Simulation summary

PET-MAD, in a cluster expansion on structures that the potential relaxed and DFT didn't gives Li4Hg3Pb in P4/mmm (pair: Hg Pb) (remark: not scaled to DFT) an antisite concentration at 1000 K from a DFT-scaled cluster expansion of a machine-learned potential of 75 % and an ordering energy from an MLIP-based cluster expansion, scaled to DFT of -1 meV per atom.
PET-MAD, in a cluster expansion on structures that the potential relaxed and DFT didn't gives Pb3CdSe4 in R-3m (pair: Cd Pb) (remark: not scaled to DFT) an antisite concentration at 1000 K from a DFT-scaled cluster expansion of a machine-learned potential of 75 % and an ordering energy from an MLIP-based cluster expansion, scaled to DFT of 6 meV per atom.